Simulation summary

HSE06 run on m-O2Zr, interstitial C atom, charge +3, spin 1/2, about C1 symmetry, nucleus: Zr with 7 O at 2.02 to 2.37 Å, 4.56 Å from the atom with the most spin (remark: this charge is never the stable one; the isotropic part is numerically unsure by about 3 MHz; the isotropic part lacks core polarization) finished: smallest-magnitude principal value of the ⁹¹Zr hyperfine tensor = -6.88 MHz, ⁹¹Zr hyperfine interaction tensor eigenvalue of second-largest magnitude = -6.94 MHz, ⁹¹Zr principal hyperfine coupling constant of largest magnitude = -9.72 MHz
HSE06 run on HfZrO4 (Pc), Al on Hf's site next to a vacancy of O, polar orthorhombic phase, Hf and Zr in alternate (001) planes, charge 0, spin 1/2, on the O site with 2 Hf and 2 Zr at a mean 2.19 Å, about C1 symmetry, nucleus: Zr with 6 O at 2.03 to 2.26 Å, 3.52 Å from the atom with the most spin (remark: hardly checked against measurements for such a metal; much of the isotropic part may be the PAW potential's error; the isotropic part is numerically unsure by about 3 MHz; the orbital term is left out, and may be large; the isotropic part lacks core polarization) finished: smallest-magnitude principal value of the ⁹¹Zr hyperfine tensor = -42.5 MHz, ⁹¹Zr hyperfine interaction tensor eigenvalue of second-largest magnitude = -51.9 MHz, ⁹¹Zr principal hyperfine coupling constant of largest magnitude = -85.9 MHz